When Li2O [Fm-3m] is calculated with r2SCAN, the D_calc is 2.06 g/cm³. In the lab, it shows a density of 2013 kg/m³ (298 K).
When ThOTe [P4/nmm, tetragonal] is calculated with LDA, the D_calc is 10.09 g/cm³ and the DOS at the Fermi level is 0.01 per eV per atom. In the lab, it shows a density of 9.72 g/cm³ (PbFCl type, X-ray density, X-ray diffraction).
When La2In [P6_3/mmc, hexagonal] (non-spin-polarized) is calculated with r2SCAN+rVV10, the D_calc is 6.76 g/cm³, the cohesive energy is 4.18 eV atom⁻¹ and the DOS at the Fermi level is 1.256 per eV per atom.
We ran r2SCAN on NaBiNi2O6 [P312] and found that its D_calc is 5.56 g/cm³, its E_compound − E_competing phases is 104 meV/atom and its cohesive energy is 4.08 eV atom⁻¹.
When Ba2InN [Cmcm, orthorhombic] is calculated with r2SCAN+rVV10, the D_calc is 5.68 g/cm³, the E_compound − E_competing phases is 75 meV/atom, the cohesive energy is 3.57 eV atom⁻¹ and the DOS at the Fermi level is 0.42 per eV per atom.
When RbCuH2 [P4/mmm, tetragonal] is calculated with r2SCAN, the D_calc is 3.29 g/cm³, the E_compound − E_competing phases is 158 meV/atom and the cohesive energy is 2.36 eV atom⁻¹.
We ran r2SCAN on DySiTe3 [P-31m, trigonal] and found that its D_calc is 5.68 g/cm³ and its E_compound − E_competing phases is 111 meV/atom.
We ran r2SCAN+U+rVV10 on CrOCl2 [Immm, orthorhombic] and found that its D_calc is 3.25 g/cm³, its E_compound − E_competing phases is 111 meV/atom and its DOS at the Fermi level is 0.15 per eV per atom.